{"formula": "gaseous As(NiPr2)3", "xc": "PBE0-D3(BJ)", "As-N distance (centre to ligand) [Å]": 1.854, "intrinsic atomic orbital charge on the central As [e]": 0.86, "Bader charge on the central As [e]": 1.51}